Computed values

Calculations on a surface Ru atom (bonded to 9 Ru, and to N of the adsorbate; 0.1 Å above the adsorbate-free surface's top heavy atom) beside intact adsorbed NMe3 on adsorbate-free Ru(0001) (surface coverage 0.99 nm⁻²) with r2SCAN+rVV10 yield a shortest Ru–Ru bond length of 2.63 Å, a longest Ru–Ru bond length of 2.73 Å and a Ru(surface)-N(adsorbate) bond distance of 2.29 Å.